Simulation summary

cubic Fe-Ni compound Fe$_7$Ni [Im-3m, #229], transition: Curie
functional: PBE linear response
Curie-Weiss temperature from linear response: 1230 K
energy width of the spin-wave dispersion from a linear-response (LR) calculation: 569 meV

orthorhombic cesium cobalt iron oxide Cs$_3$Co$_2$Fe$_3$O$_{10}$ [P2$_1$2$_1$2, #18]
functional: r2SCAN linear response
Curie-Weiss temperature from linear response: -1871 K

Mn5RhIr2 [Cmmm], transition: Curie
functional: PBE linear response
Curie-Weiss temperature from linear response: -2112 K

K2CoPdF6 [P4/m], transition: Néel
functional: PBE+U linear response
Curie-Weiss temperature from linear response: -385 K
energy width of the spin-wave dispersion from a linear-response (LR) calculation: 194 meV
spin-wave velocity (linear response): 32.5 km s⁻¹